DFT results

Formula & System & Method & Remark & Result \\
\hline
AlAs (F-43m) at a substitutional Be doping level of 6.8×10²⁰ cm⁻³ (Al-site dopant fraction x = 3.12%) & periodic array of neutral dopants, at the undoped r2SCAN lattice, no spin-orbit coupling & LAK on r2SCAN geometries & not checked against measurements & change in VBM energy due to doping, with the host atom cores as reference 0.090 eV; remaining spectral weight at the top of the valence band 99 %; fraction of the valence band edge state on beryllium 1.0 %; CBM energy of the doped crystal relative to the pristine CBM, after alignment at the host cores 0.068 eV; unfolded spectral weight of the conduction band minimum 100 %; Be-projected weight of the conduction-band edge 0.8 % \\
ZnO (P63mc) with P on 2.78% of the Zn sites (1.2×10²¹ cm⁻³) & periodic array of neutral dopants, at the undoped r2SCAN lattice, site symmetry m, no spin-orbit coupling & r²SCAN & not checked against measurements; another form is close in energy, and other methods may prefer it & change in VBM energy due to doping, with the host atom cores as reference 0.001 eV; remaining spectral weight at the top of the valence band 70 %; fraction of the valence band edge state on phosphorus 0.1 %; CBM energy of the doped crystal relative to the pristine CBM, after alignment at the host cores 0.291 eV; unfolded spectral weight of the conduction band minimum 71 %; P-projected weight of the conduction-band edge 10 % \\
2H-MoS2 (P63/mmc) with Fe on 4.17% of the Mo sites (7.7×10²⁰ cm⁻³) & bulk layered crystal, periodic array of neutral dopants, at the undoped r2SCAN+rVV10 lattice, site symmetry mm2, no spin-orbit coupling & r2SCAN on r2SCAN+rVV10 geometries & not checked against measurements; another form is close in energy, and other methods may prefer it & change in VBM energy due to doping, with the host atom cores as reference -0.001 eV; remaining spectral weight at the top of the valence band 70 %; fraction of the valence band edge state on iron 8.3 %; exchange splitting of the valence band maximum (minority minus majority spin) -0.081 eV; CBM energy of the doped crystal relative to the pristine CBM, after alignment at the host cores 0.004 eV; unfolded spectral weight of the conduction band minimum 80 % \\
Si$_{3}$Ge:Se (P-4m2, [Se] = 7.5×10²⁰ cm⁻³, 6.25% of Ge sites) & ordered alloy, periodic array of neutral dopants, at the undoped r2SCAN lattice, no spin-orbit coupling & LAK on r2SCAN geometries & not checked against measurements; its carriers are neither clearly free nor bound & change in VBM energy due to doping, with the host atom cores as reference -0.097 eV; remaining spectral weight at the top of the valence band 97 %; fraction of the valence band edge state on selenium 1.8 % \\
AlP (F-43m) at a substitutional Si doping level of 3.8×10²⁰ cm⁻³ (Al-site dopant fraction x = 1.56%) & periodic array of neutral dopants, at the undoped r2SCAN lattice, no spin-orbit coupling & TASK on r2SCAN geometries & not checked against measurements & change in VBM energy due to doping, with the host atom cores as reference -0.011 eV; remaining spectral weight at the top of the valence band 98 %; fraction of the valence band edge state on silicon 0.1 %; CBM energy of the doped crystal relative to the pristine CBM, after alignment at the host cores -0.060 eV; unfolded spectral weight of the conduction band minimum 98 %; Si-projected weight of the conduction-band edge 2.7 % \\
4H-SiC (P63mc) with Ti on 2.78% of the Si sites (1.3×10²¹ cm⁻³) & periodic array of neutral dopants, site beside 4 C (quasi-cubic), at the undoped r2SCAN lattice, site symmetry 3m, no spin-orbit coupling & HSE06 on r2SCAN geometries & not checked against measurements; another form is close in energy, and other methods may prefer it & change in VBM energy due to doping, with the host atom cores as reference -0.082 eV; remaining spectral weight at the top of the valence band 95 %; fraction of the valence band edge state on titanium 1.2 %; CBM energy of the doped crystal relative to the pristine CBM, after alignment at the host cores -0.072 eV; unfolded spectral weight of the conduction band minimum 89 %; Ti-projected weight of the conduction-band edge 23 % \\
O-substituted 4H-SiC (P63mc, dopant concentration 7.6×10²⁰ cm⁻³, 1.56% of Si positions) & periodic array of neutral dopants, site beside 4 C (hexagonal), at the undoped r2SCAN lattice, site symmetry m, no spin-orbit coupling & TASK on r2SCAN geometries & not checked against measurements; another form is close in energy, and other methods may prefer it & change in VBM energy due to doping, with the host atom cores as reference 0.053 eV; remaining spectral weight at the top of the valence band 85 %; fraction of the valence band edge state on oxygen 5.4 %; exchange splitting of the valence band maximum (minority minus majority spin) 0.043 eV; CBM energy of the doped crystal relative to the pristine CBM, after alignment at the host cores 0.054 eV; unfolded spectral weight of the conduction band minimum 84 % \\
R3m InGaZnO$_{4}$ with Sb substituted for 6.25% of the Ga atoms (7.7×10²⁰ cm⁻³) & crystal with Ga and Zn in separate layers, periodic array of neutral dopants, at the undoped r2SCAN lattice, site symmetry 3m, no spin-orbit coupling & TASK on r2SCAN geometries & not checked against measurements; another form is close in energy, and other methods may prefer it & change in VBM energy due to doping, with the host atom cores as reference 0.005 eV; remaining spectral weight at the top of the valence band 98 %; fraction of the valence band edge state on antimony 0.1 % \\